Computed values

We ran PBEsol on TiVMoN₃ (space group P3m1, #156) and found that its mass density is 7.108 g/cm³, its average nearest-neighbour interatomic distance is 2.074 Å, its lattice parameter along the a axis is 2.924 Å, its lattice parameter c is 7.470 Å and its mean bond length between the Mo site and its 6 nearest neighbours is 2.158 Å.
We ran HSE06 on LiVPtHg (space group F4̄3m, #216) and found that its mass density is 12.55 g/cm³, its average nearest-neighbour interatomic distance is 2.691 Å, its lattice parameter along the a axis is 6.215 Å and its mean bond length between the Hg site and its 8 nearest neighbours is 2.691 Å.
We ran PBEsol on CO₂ (space group C222₁, #20) and found that its mass density is 3.080 g/cm³, its average nearest-neighbour interatomic distance is 1.383 Å, its lattice parameter along the a axis is 3.896 Å, its unit-cell parameter b is 7.166 Å, its lattice parameter c is 6.799 Å and its mean bond length between the C site and its 4 nearest neighbours is 1.392 Å. Experimentally, CO2 (solid, Pa-3) has a density of 1.563 g/cm³ (dry ice).
We ran PBEsol on AgCoS₂ (space group P6₃/mmc, #194) and found that its mass density is 5.806 g/cm³, its average nearest-neighbour interatomic distance is 2.252 Å, its lattice parameter along the a axis is 3.307 Å, its lattice parameter c is 13.94 Å and its mean bond length between the Co site and its 6 nearest neighbours is 2.215 Å.
We ran r2SCAN on TiIn (space group P4/mmm, #123) and found that its mass density is 7.050 g/cm³, its average nearest-neighbour interatomic distance is 2.941 Å and its mean bond length between the In site and its 8 nearest neighbours is 2.941 Å.
When BaLuCuS3 (space group Cmcm) is calculated with r2SCAN, the mass density is 5.828 g/cm³, the average nearest-neighbour interatomic distance is 2.520 Å, the lattice parameter along the a axis is 3.964 Å, the unit-cell parameter b is 13.49 Å, the lattice parameter c is 10.06 Å and the mean bond length between the Lu site and its 6 nearest neighbours is 2.696 Å.
When Mg₅FeS₆ (space group C2/m, #12) is calculated with r2SCAN, the mass density is 2.969 g/cm³, the average nearest-neighbour interatomic distance is 2.564 Å, the lattice parameter along the a axis is 6.327 Å, the unit-cell parameter b is 10.96 Å, the lattice parameter c is 6.327 Å and the ∠(a, c) of the conventional cell is 109.5 °.
When Zr₂V₄Mo₂Si₃Ge (space group C2, #5) is calculated with r2SCAN, the mass density is 6.673 g/cm³, the average nearest-neighbour interatomic distance is 2.542 Å, the lattice parameter along the a axis is 8.678 Å, the unit-cell parameter b is 8.382 Å, the lattice parameter c is 5.028 Å and the ∠(a, c) of the conventional cell is 90.11 °.
When InBP₂ (space group P4̄m2, #115) is calculated with r2SCAN, the mass density is 4.369 g/cm³, the average nearest-neighbour interatomic distance is 2.181 Å, the lattice parameter along the a axis is 3.580 Å, the lattice parameter c is 5.562 Å and the mean bond length between the B site and its 4 nearest neighbours is 2.079 Å.
When HgPbSeTe (space group R3m) is calculated with PBEsol, the mass density is 7.080 g/cm³, the average nearest-neighbour interatomic distance is 2.814 Å, the lattice parameter along the a axis is 4.399 Å, the lattice parameter c is 25.79 Å and the mean bond length between the Pb site and its 4 nearest neighbours is 3.086 Å.
When Mg3SnSe2Te2 (space group R3m) is calculated with r2SCAN, the mass density is 5.016 g/cm³, the average nearest-neighbour interatomic distance is 2.869 Å, the lattice parameter along the a axis is 4.122 Å, the lattice parameter c is 40.82 Å and the mean bond length between the Mg site and its 6 nearest neighbours is 2.880 Å.
When NpAu₂Sn₂ (space group I4/mmm, #139) is calculated with PBEsol (remark: not the ground state), the mass density is 12.62 g/cm³, the average nearest-neighbour interatomic distance is 2.845 Å and the mean bond length between the Sn site and its 5 nearest neighbours is 2.703 Å.
When CaMg2Hf9P3 (space group P-3m1) is calculated with r2SCAN, the mass density is 8.622 g/cm³, the average nearest-neighbour interatomic distance is 2.623 Å, the lattice parameter along the a axis is 6.879 Å, the lattice parameter c is 8.402 Å and the mean bond length between the P site and its 6 nearest neighbours is 2.433 Å.
We ran r2SCAN on Ca₃Sb₂P (space group P6̄2m, #189) and found that its mass density is 3.672 g/cm³, its average nearest-neighbour interatomic distance is 2.875 Å, its lattice parameter along the a axis is 8.168 Å, its lattice parameter c is 6.178 Å and its mean bond length between the Ca site and its 6 nearest neighbours is 3.144 Å.
When In₈O₈Te₃S (space group P4/mmm, #123) is calculated with PBEsol, the mass density is 7.182 g/cm³, the average nearest-neighbour interatomic distance is 2.388 Å, the lattice parameter along the a axis is 5.403 Å, the lattice parameter c is 11.58 Å and the mean bond length between the In site and its 4 nearest neighbours is 2.178 Å.
When MgAg₅P (space group P4/mmm, #123) is calculated with r2SCAN, the mass density is 7.838 g/cm³, the average nearest-neighbour interatomic distance is 2.692 Å, the lattice parameter along the a axis is 4.247 Å, the lattice parameter c is 6.986 Å and the average Ag-site bond length (first coordination sphere) is 2.805 Å.